Calculated properties

With HSEsol, we obtain for the (001) surface of InAs in P42/mnm (4.3 Å film) an E_vac − E_CBM of 3.57 eV. Measurements on InAs (F-43m) find an electron affinity of 4.9 eV (300 K).

With DFT-r2SCAN, we obtain for a germanium substitutional on arsenic (GeAs) in AsHfPTi in P-3m1 (site fraction 1/8) a density of states within about 0.4 eV of the Fermi energy of 0.352 states/eV per atom.

With r2SCAN+SOC, we obtain for Hf2N3Y in P-3m1 a density of states within about 0.2 eV of the Fermi energy of 0.242 states/eV per atom.

Calculations on a tin substitutional on palladium (SnPd) (site 2 of 2) in TiAl3-type Pd3Ta (site fraction 1/27) with SCAN+rVV10 yield a density of states within about 0.4 eV of the Fermi energy of 0.436 states/eV per atom.

With r2SCAN+SOC, we obtain for a neutral Te vacancy (next to 4 Cd) in Cd3ZnSTe3 in Amm2 (32-atom cell, from the pure elements) (remark: doubtful: it includes the strain energy of another functional's geometry) a defect formation enthalpy ΔHf of 1.81 eV.

With DFT-PBEsol, we obtain for a cobalt substitutional on tin (CoSn) in rock-salt SnTe in Fm-3m (site fraction 1/16) a substitutional energy of 2.07 eV.

With DFT-PBEsol, we obtain for a neutral vacancy on the oxygen sublattice (VO) (site 2 of 2) in Cr2O8SrY in I-4m2 (36-atom host supercell) an average outward displacement of the defect's nearest neighbors of 0.189 angstrom and a largest displacement magnitude among host-lattice atoms of 0.403 angstrom.

With DFT-r2SCAN, we obtain for a platinum substitutional on palladium (PtPd) in Al2Pd in Fm-3m (25% Pt doping) (remark: doubtful) a density of states within about 0.4 eV of the Fermi energy of 0.318 states/eV per atom.

Calculations on Cs2PSe5 in P-1 with DD-PBE0 yield a calculated widest gap in the density of states around EF of 2.820 eV and a calculated energy separation between the highest filled and lowest empty states of 2.820 eV.

Calculations on the (100) face of AlCaSi in I41md (film 6.3 angstroms in thickness) with BEEF-vdW yield a vacuum work function of 3.97 eV.

Calculations on a lead substitutional on indium (PbIn) (12-fold site) in Ca3Ge2In4 in P31m (site fraction 1/12) with rev-vdW-DF2 yield a density of states within about 0.4 eV of the Fermi energy of 0.376 states/eV per atom.

With DFT-HSE06, we obtain for an antimony substitutional on bismuth (SbBi) in anti-K2NiF4-type Bi2Ca4O (site fraction 1/10) a calculated widest gap in the density of states around EF of 1.468 eV and a calculated energy separation between the highest filled and lowest empty states of 1.468 eV.

With BEEF-vdW, we obtain for the (100) face of Au3Lu in Pmmn (film 4.9 angstroms in thickness) a vacuum work function of 4.54 eV.

Calculations on the (010) face of Si in P21/m (3.8 Å film with H-terminated surfaces) with HLE16 yield an ionisation energy of 6.96 eV.

Calculations on a nickel substitutional on platinum (NiPt) (site 3 of 5) in BiMg3Pt12 in P4/mmm (site fraction 1/24) with DFT-r2SCAN yield a lattice parameter a of 3.967 angstrom, a unit cell dimension c of 15.90 angstrom, a mean distance between the dopant and its 12 nearest neighbours of 2.741 angstrom and a volume change per atom of -0.685 %.

With MS0, we obtain for a nickel substitutional on iron (NiFe) in FeRbS2 in Immm (site fraction 1/8) (remark: doubtful: it includes the strain energy of another functional's geometry) a substitutional energy of 0.99 eV.